First-principles data

Q: What does HSE06-D3(BJ)//r2SCAN+rVV10 with a ωB97M-V cluster correction give for the reaction Si-H* + Mo(PhEt)2 → Si-Mo(PhEt)(PhEt·H)* (Mo(PhEt)2 = bis(ethylbenzene)molybdenum) on α-cristobalite SiO2(101) with 4.9 Si-H per nm² (1.63 nm² cell) (remark: not checked against measurements; the path runs on past a lower product)?
A: The reaction energy (from the separated reactants to the adsorbed products) is 0.71 eV.

Task: estimate the r2SCAN+rVV10 result for the reaction [C4H9S]* + HfCl4 → Cl* + [C4H9S]HfCl3* at a full inhibitor layer of butanethiol (bound by BuSH → C4H9S* + ½ H2; 5.7 per nm²), less one molecule per cell, on O-precovered Ru(0001) (θ = 0.25 ML, hcp hollows, 2×2 structure) (1.76 nm² supercell) (remark: not checked against measurements; the reference layer relaxed to a lower form).
Answer: reaction energy (from the separated reactants to the adsorbed products) -0.38 eV and reaction energy (from the separated reactants to the separated products) 1.85 eV

Q: What does optB88-vdW//r2SCAN+rVV10 give for the reaction O-H* + HfCp(NMe2)3 → O-Hf(C5H5)(NMe2)2* + HNMe2 (HfCp(NMe2)3 = (cyclopentadienyl)tris(dimethylamido)hafnium) at a full inhibitor layer of 1,2,4-triazole (bound by triazole + OH* → C2H2N3* + H2O; 4.2 per nm²), less one molecule per cell, on amorphous HfO2 with 6.7 OH/nm² (1.19 nm² supercell) (remark: not checked against measurements; a surface atom is drawn up, over an unknown barrier; one patch of a glass that a learned potential made)?
A: The reaction energy (from the separated reactants to the adsorbed products) is -1.35 eV and the reaction energy (from the separated reactants to the separated products) is -0.81 eV.

Task: estimate the RPBE//r2SCAN+rVV10 result for the reaction Mo(CO)6 → Mo(CO)5* + CO* (and then CO leaves to the gas) on c(2×2)-Cl phase on Cu(100), half a monolayer in the fourfold hollow sites (1.01 nm² supercell) (remark: not checked against measurements).
Answer: reaction energy (from the separated reactants to the adsorbed products) 1.67 eV, reaction energy (from the separated reactants to the separated products) 1.55 eV and desorption energy of the gaseous product -0.12 eV

Task: estimate the optB88-vdW//r2SCAN+rVV10 result for the reaction RuCpEt(CO)2 → Ru(C5H5)Et(CO)* + CO* (RuCpEt(CO)2 = dicarbonyl(cyclopentadienyl)(ethyl)ruthenium) on bare TiN(100) (1.16 nm² cell) (remark: not checked against measurements).
Answer: reaction energy (from the separated reactants to the adsorbed products, with the surface annealed) -1.13 eV

Task: estimate the r2SCAN+rVV10 result for the reaction N-H* + MoCl5 → N-MoCl4* + HCl on dimerized Si(100)-(2×1) slab bearing one NH2 per dimer along one side of the row and one H per dimer along the other (1.18 nm² supercell) (remark: not checked against measurements; other bonds change too; the adsorbed by-product has given its proton to another atom).
Answer: reaction energy (from the separated reactants to the adsorbed products) -1.63 eV and desorption energy of the gaseous product 1.05 eV

Task: estimate the r2SCAN+rVV10 result for the reaction MoO2Cl2 → MoOCl2* + O* at a full inhibitor layer of butanethiol (bound by BuSH → C4H9S* + ½ H2; 5.0 per nm²), less one molecule per cell, on Mo(110), with half a layer of O in threefold hollows (2×1) (1.82 nm² cell) (remark: not checked against measurements; the inhibitors move aside, over an unknown barrier; the reference layer relaxed to a lower form).
Answer: reaction energy (from the separated reactants to the adsorbed products) -1.69 eV

Task: estimate the RPBE//r2SCAN+rVV10 result for the reaction Hf(NEtMe)4 → C12H31HfN4* + H* (by C-H scission; Hf(NEtMe)4 = tetrakis(ethylmethylamido)hafnium) on bare cobalt(0001) (1.47 nm² supercell) (remark: not checked against measurements).
Answer: reaction energy (from the separated reactants to the adsorbed products, with the surface annealed) 1.24 eV